Computed values

Y3Au4 intermetallic (R-3), neutral Y-site vacancy, 28 atoms/cell; DFT (r2SCAN); mean radial displacement of the defect's first coordination shell (positive outward) -0.128 Å; largest displacement magnitude among host-lattice atoms 1.369 Å
tantalum niobium nitride Ta5NbN6 (Cm), Zr at the Ta position (site 4 of 4), substitution level 1/10; r2SCAN+rVV10; DOS within ~0.4 eV of E_F 0.090 states/eV per atom
HfSSe (P3m1), sheet, 5 layers; HSE06@PBE; electron affinity (EA) 4.73 eV
Nb2TiVO8 (Cm); DFT (LDA); total magnetic moment per atom 0.19 μB/atom
beta-Si3N4(0001) slab, film 7.3 angstroms in thickness; DFT (PBEsol); electron affinity (EA) 3.92 eV; vs expt.: Si3N4 (amorphous): electron affinity = 2.1 eV
hafnium zirconium oxide Hf3ZrO8 (Amm2), N at the O position (site 2 of 6), substitution level 1/16; DFT (PBEsol); theoretical largest energy gap near the Fermi level 3.074 eV; theoretical energy of the lowest unoccupied state relative to the highest occupied state 0.112 eV
mercury zinc telluride Hg4ZnTe5 (Imm2), (100) face, film 9.0 angstroms in thickness; DFT (PBE) (remark: doubtful: it includes the strain energy of another functional's geometry); γ_surf 0.09 J/m^2
cesium thallium lead fluoride CsTlPb2F6 (R3), neutral Pb-site vacancy (site 2 of 2), 30 atoms/cell; DFT (PBE); mean radial displacement of the defect's first coordination shell (positive outward) 0.331 Å; largest displacement magnitude among host-lattice atoms 1.783 Å
GaNiS2Br2 (Pmm2), isolated sheet, number of layers: 1; DFT (r2SCAN) (remark: doubtful); total magnetic moment per atom 0.02 μB/atom
ferroelectric orthorhombic ZrO2(100) slab, film 5.3 angstroms in thickness; hybrid DFT (HSE06) (remark: doubtful: the cells may differ in a second way, such as a distortion that only some of them made, so their differences needn't come from the stated change); theoretical band gap 5.25 eV; vs expt.: bulk ZrO2 (phase not stated): band gap = 5.8 eV
rock-salt ZrN(001) slab (Fm-3m), film 15.9 angstroms in thickness; optB86b-vdW; vacuum work function 2.55 eV; vs expt.: ZrN (Fm-3m): work function = 3.9 eV
In4Te2SeS (Pm); r2SCAN+SOC; theoretical band gap 0.61 eV
Hf4AgCu intermetallic (C2/m), (100) face, film 5.7 angstroms in thickness; DFT (LDA); theoretical band gap 0.00 eV
HgCd2S2Se (P3m1), neutral Hg-on-Se antisite defect, (0001) biaxial strain ε = +1.6% (indexed on the ordered crystal's axes), 24 atoms per cell, elemental reference states; DFT (r2SCAN) (remark: doubtful: it includes the strain energy of another functional's geometry); formation enthalpy 2.28 eV
Al2PAs (Cm); PET-OMat-S (machine-learned potential); enthalpy of formation -0.55 eV atom⁻¹
Zn4MgS3O2 (Imm2); MACE-MPA-0 (machine-learned potential); Voigt–Reuss–Hill shear modulus 32.81 GPa; polycrystalline Young's modulus (Hill) 86.34 GPa; highest zone-center phonon frequency of the computed cell 493.4 cm^-1; enthalpy of mixing ΔH_mix from the Imm2 end members MgZn4O5 and MgZn4S5 47.58 meV per atom; Voigt-Reuss-Hill Poisson ratio ν_VRH 0.316; longitudinal wave speed c_L in a polycrystal 5.466 km s⁻¹
Li3N-type Na3N(11-20) slab, film 6.6 angstroms in thickness; DFT (PBEsol); average distance from each atom to its closest neighbor 2.340 Å; separation of the film's two opposite outermost atomic planes 5.021 Å; minimum distance between any two atoms 2.301 Å
Zn5CdS3Se3 (P3m1); MACE-MPA-0+D3(BJ) (machine-learned potential); bulk modulus B_0 66 GPa
wurtzite CdSe(11-20) slab, film 8.6 angstroms in thickness; PBE0@PBE; theoretical E_g^dir 3.062 eV; vs expt.: bulk CdSe (hexagonal, P63mc): band gap = 1.8 eV
α-CaH2, Bi at the Ca position, substitution level 1/8; DFT (PBE); theoretical largest energy gap near the Fermi level 1.480 eV; theoretical energy of the lowest unoccupied state relative to the highest occupied state 0.000 eV
FeSi-type OsSi (P213), (001) surface, 11.9 Å film; PW91; vacuum work function 4.90 eV
titanium iridium oxide TiIrO4 (Cmmm), (010) face, film 9.7 angstroms in thickness; DFT (r2SCAN); γ_surf 1.10 J/m^2
indium gallium selenide InGa3Se4 (P2_1/m), isolated sheet, N = 2 layers; r2SCAN+D4; energy of cleavage 0.23 J/m^2
α-MoB2 (P6/mmm), (10-11) surface, 4.1 Å film; DFT (r2SCAN); DOS within ~0.2 eV of E_F 0.544 states/eV per atom
sodium tin nitride NaSnN (P6_3mc), Sb at the Sn position, x_Sb = 12.5%; DFT (PBEsol); theoretical largest energy gap near the Fermi level 0.848 eV; theoretical energy of the lowest unoccupied state relative to the highest occupied state 0.000 eV
GaIn5P3As3 (P3m1), Sn at the In position (site 4 of 5), substitution level 1/20; PBE+D3(BJ) (remark: doubtful: it includes the strain energy of another functional's geometry); ΔE_sub 0.69 eV
platinum nickel germanide PtNiGe2 (Pmn2_1), (100) face, film 5.4 angstroms in thickness; DFT (PBEsol); vacuum work function 4.68 eV
BiSbSeTe2, neutral Te-site vacancy (site 3 of 4) in a sheet, 20-atom simulation cell, with respect to the elemental phases; DFT (PBEsol); formation enthalpy 1.41 eV
ScGe (Cmcm), (010) surface, 15.2 Å film; DFT (LDA); vacuum work function 3.11 eV
HfTaN2 (P-6m2), (11-20) surface, 4.6 Å film; DFT (PBE); DOS within ~0.2 eV of E_F 0.705 states/eV per atom
Ni2Al3In3 intermetallic (P2/m); DFT (PBE); cell volume per atom 18.2 Å3/atom
trirutile-type Ta2MgO6(001) slab, film 18.4 angstroms in thickness; MS2; ionization potential (IP) 7.62 eV